Simulation summary

Crystal	Case	Theory	Remark	Result
amorphous gallium-zinc oxide (5:1 Ga:Zn)	Ga atom (bonded to 4 O at 1.84 to 1.88 Å), defect-free, quenched sample 2	r2SCAN meta-GGA	such values missed their lab check; a learned potential made the glass; the sign means little, as η is near 1	C_Q(⁷¹Ga) 14.0 MHz; ηQ 0.90
amorphous indium gallium zinc oxide with an atomic ratio of In:Ga:Zn = 1:3:2	Ga atom (bonded to 4 O; 3.40 Å from the defect) at an O vacancy holding one H (charge -1; as H on metal; the missing O was bonded to 2 Ga and 1 Zn; nearest metals Zn at 1.2 Å, Ga at 1.8 Å, Ga at 2.2 Å, Zn at 3.1 Å and Zn at 3.6 Å)	r2SCAN meta-GGA	such values missed their lab check; a learned potential made the glass; metals trap two of the electrons, and in HSE06 such forms are almost never as stable as charge +1; includes a lasting rearrangement of the glass	C_Q(⁷¹Ga) 11.8 MHz; ηQ 0.55
glassy InGaZnO4	Ga atom (neighbours O at 1.79, 1.83 and 1.88 Å; H at 1.64 Å; nearest metal Ga at 2.94 Å; 1.64 Å from the defect) at an O vacancy holding one H (charge -1; as H on metal; the missing O was bonded to 1 In, 2 Ga and 1 Zn; nearest metals Zn at 1.8 Å, Ga at 2.2 Å, Ga at 2.4 Å, In at 2.5 Å and Ga at 2.9 Å)	HSE06 on r2SCAN geometries	such values missed their lab check; a learned potential made the glass; it may ionize in a larger cell; metals trap two of the electrons, and in HSE06 such forms are almost never as stable as charge +1; includes a lasting rearrangement of the glass	C_Q(⁷¹Ga) 20.4 MHz; ηQ 0.51
amorphous gallium-zinc oxide (1:2 Ga:Zn)	Ga atom (bonded to 4 O; 3.49 Å from the defect) at interstitial H (charge +1; as a hydroxyl; nearest metals Zn at 2.5 Å, Zn at 2.7 Å, Zn at 2.8 Å, Ga at 2.8 Å and Ga at 3.1 Å)	LAK on r2SCAN geometries	such values missed their lab check; a learned potential made the glass; includes a lasting rearrangement of the glass; the sign means little, as η is near 1	C_Q(⁷¹Ga) -27.2 MHz
amorphous In-Ga-Zn oxide (In:Ga:Zn = 3:1:2)	Ga atom (bonded to 4 O at 1.84 to 1.87 Å), defect-free, quenched sample 6	r2SCAN with semicore states	such values missed their lab check; a learned potential made the glass	C_Q(⁷¹Ga) 9.3 MHz
amorphous In-Ga-Zn oxide (In:Ga:Zn = 1:2:1)	Ga atom (bonded to 4 O; 2.49 Å from the defect) at interstitial H (charge -1; as H on metal; nearest metals Zn at 1.7 Å, Ga at 1.9 Å, Ga at 2.5 Å, Ga at 2.8 Å and Zn at 3.1 Å)	HSE06 on r2SCAN geometries	such values missed their lab check; a learned potential made the glass; usually not the lowest form at this charge; includes a lasting rearrangement of the glass	C_Q(⁷¹Ga) 27.4 MHz
amorphous indium gallium zinc oxide with an atomic ratio of In:Ga:Zn = 2:1:2	Ga atom (bonded to 4 O at 1.79 to 1.88 Å), defect-free, quenched sample 3	r2SCAN meta-GGA	such values missed their lab check; a learned potential made the glass	C_Q(⁷¹Ga) -17.7 MHz; ηQ 0.69
amorphous indium gallium zinc oxide with an atomic ratio of In:Ga:Zn = 2:1:1	Ga atom (neighbours O at 1.85, 1.87, 1.89 and 2.08 Å; H at 1.76 Å; nearest metal In at 3.12 Å; 1.76 Å from the defect) at interstitial H (charge -1; as H on metal; nearest metals Ga at 1.8 Å, In at 2.1 Å, Zn at 2.6 Å, Zn at 2.7 Å and In at 3.0 Å)	LAK on r2SCAN geometries	such values missed their lab check; a learned potential made the glass; usually not the lowest form at this charge	C_Q(⁷¹Ga) -11.9 MHz; ηQ 0.68